Calculated properties

Crystal, Case, Theory, Remark, Result
bare wurtzite ZnO(10-10), "ordered monolayer of the carboxylic acid C12H24O3 (R-COOH → RCOO* + H*, R = 11-hydroxyundecyl, H* on a surface anion), 2.98 molecules per nm², 1 per cell", optB88-vdW on rev-vdW-DF2 geometries, this kind of calculation missed its lab check; such changes were mostly too negative, "work function change upon coating (vacuum level shift, no band bending) -0.69 eV"
H-covered Ge(111), "reaction GeH3SiH3(g) + H* → GeH3* + SiH4(g) (exchange with a surface group; the molecule's Ge atom gives one of its own H atoms to the leaving group, and takes the surface's) at a surface Ge atom, 1.25 nm² cell", rev-vdW-DF2//r2SCAN+rVV10, not checked against measurements, "ΔE_ads before reaction (negative if bound) -0.21 eV; net reaction energy including product desorption, from separated reactants to separated products -0.45 eV; energy of the adsorbed products relative to the separated reactants, before desorption -0.57 eV; E_des of the gaseous product 0.13 eV"